Calculated properties

Crystal & Method & Work of separation [J/m2] & Minimum interfacial distance [Å] & Interfacial dipole energy [eV] \\
\hline
NaF(100) (Fm-3m) on a GaSb(110) (F-43m) substrate & r2SCAN+rVV10 & 0.161 & 3.21 & -0.116 \\